Calculated properties

## ordered La$_7$In$_{0.5}$Al$_{0.5}$ in P4/mmm, neutral In$_{i}$ defect, 32-atom supercell
HSE06 hybrid DFT results
density of states within about 0.4 eV of the Fermi energy: 1.018 states/eV per atom

## Ti$_3$Au$_5$ in P4/mmm, Nb$_{Ti}$ defect (next to 10 Au), doped with 8.33% niobium
DFT (PBEsol) results
density of states within about 0.4 eV of the Fermi energy: 0.852 states/eV per atom
spin polarization ratio near the Fermi energy: 2.43 %
net spin magnetisation per cell: 1.42 Bohr magnetons
largest atomic spin magnetic moment: 0.347 Bohr magnetons

## B2 PdAl in Pm-3m, Ta substituting for Pd, 1 in 16
DFT (PBEsol) results
density of states within about 0.4 eV of the Fermi energy: 0.365 states/eV per atom

## Ti$_3$Ni$_2$Si$_3$ in Cmcm
HSE06 hybrid DFT results
density of states within about 0.4 eV of the Fermi energy: 0.424 states/eV per atom

## MnNb$_2$Ge in Ama2
r2SCAN meta-GGA results
remark: doubtful: a missing or small moment may come from starting with too little spin, or none
density of states within about 0.4 eV of the Fermi energy: 0.566 states/eV per atom
Voigt–Reuss–Hill shear modulus: 95.32 GPa
E$_{VRH}$: 247.2 GPa
ω$_{max}$(Γ) of the simulation cell: 326.7 cm-1
mixing energy relative to Mn$_3$Ge and Nb$_3$Ge in the Pm$\bar{3}$n structure: 100.3 meV atom⁻¹

## dizirconium silicide (Zr$_2$Si) in I4/mcm, Li$_{Si}$ defect, 1 in every 8 substituted
HSE06 hybrid DFT results
density of states within about 0.4 eV of the Fermi energy: 0.494 states/eV per atom

## LaCuGa in P31m, neutral H$_{i}$ defect, 27-atom supercell
HSE06 hybrid DFT results
density of states within about 0.4 eV of the Fermi energy: 0.430 states/eV per atom

## ordered Sc$_2$Te$_{0.25}$Se$_{0.75}$ in Amm2
rMS-RPBEl results
density of states within about 0.4 eV of the Fermi energy: 0.786 states/eV per atom

## NbPd$_6$Cu in P4/mmm, neutral Cu$_{Nb}$ defect, 32-atom supercell
r2SCAN meta-GGA results
density of states within about 0.4 eV of the Fermi energy: 0.838 states/eV per atom

## Ba$_2$Zn$_3$In$_2$ in C2/m, neutral Zn$_{i}$ defect, 28-atom supercell
vdW-DF2 results
density of states within about 0.4 eV of the Fermi energy: 0.671 states/eV per atom

## ordered Sr$_{0.25}$Ca$_{0.75}$Cu in P3m1, Ta$_{Ca}$ defect (site 3 of 3), 1 in every 12 substituted
MS0 results
density of states within about 0.4 eV of the Fermi energy: 0.657 states/eV per atom

## TiSnTaS6 in Cm, neutral S vacancy (next to 2 Sn and 1 Ti), 27-atom cell
HSE06+D3(BJ) results
density of states within about 0.4 eV of the Fermi energy: 0.198 states/eV per atom

## MgScPd$_4$Sn$_2$ in R$\bar{3}$m
GAM results
density of states within about 0.4 eV of the Fermi energy: 0.444 states/eV per atom

## Ti$_4$Co$_7$Si$_6$ in Im$\bar{3}$m
HSE12s results
density of states within about 0.4 eV of the Fermi energy: 0.737 states/eV per atom

## Sr$_2$Au$_4$InSi$_3$ in P$\bar{4}$m2, Pt$_{Au}$ defect (site 1 of 3), doped with 25% platinum
r2SCAN meta-GGA results
density of states within about 0.4 eV of the Fermi energy: 0.395 states/eV per atom

## CaYAgAl in F$\bar{4}$3m, neutral Al$_{Ag}$ defect, 32-atom supercell
DFT (PBEsol) results
density of states within about 0.4 eV of the Fermi energy: 0.552 states/eV per atom

## Ta$_3$Si$_2$ in P4/mbm, As$_{Si}$ defect, 1 in every 12 substituted
r2SCAN meta-GGA results
density of states within about 0.4 eV of the Fermi energy: 0.506 states/eV per atom

## Ba$_5$InGa$_2$ in I4/mcm
TM results
density of states within about 0.4 eV of the Fermi energy: 1.180 states/eV per atom

## Ta$_3$W$_2$Mo$_4$ in P$\bar{3}$m1, Hf$_{Ta}$ defect (14-fold site), 1 in every 12 substituted
GAM results
density of states within about 0.4 eV of the Fermi energy: 0.595 states/eV per atom

## AgRhF$_5$ in C2/c, neutral V$_{F}$ defect (site 1 of 3), 28-atom supercell
r2SCAN meta-GGA results
density of states within about 0.4 eV of the Fermi energy: 0.442 states/eV per atom
spin polarization ratio near the Fermi energy: -63.73 %
net spin magnetisation per cell: 5 Bohr magnetons
largest atomic spin magnetic moment: 0.765 Bohr magnetons

## Sc$_8$C$_3$Se$_3$O in R$\bar{3}$m
SCAN+rVV10 results
density of states within about 0.4 eV of the Fermi energy: 0.356 states/eV per atom

## CoZnSb in F-43m, Pb substituting for Sb, 1 in 8
DFT (PBEsol) results
density of states within about 0.4 eV of the Fermi energy: 0.734 states/eV per atom

## ZrTa$_3$C$_4$ in I4/mmm, neutral V$_{Zr}$ defect, 32-atom supercell
r2SCAN meta-GGA results
density of states within about 0.4 eV of the Fermi energy: 0.232 states/eV per atom

## Sr$_2$CuAgZn in Cm
HSE06 hybrid DFT results
density of states within about 0.4 eV of the Fermi energy: 0.456 states/eV per atom
Voigt–Reuss–Hill shear modulus: 14.50 GPa
E$_{VRH}$: 37.21 GPa
mixing energy relative to Sr$_2$Cu$_2$Zn and Sr$_2$Ag$_2$Zn in the Immm structure: 7.207 meV atom⁻¹
ν$_H$: 0.283
polycrystalline longitudinal sound velocity: 3.072 km s⁻¹